DFT results

r²SCAN gives ZnGa7Al4 [P-1] a L* of 97, a redness (a*) of 0.00, a colour coordinate b* of 0.00 and a chroma in the CIE L*a*b* colour space of 0.00.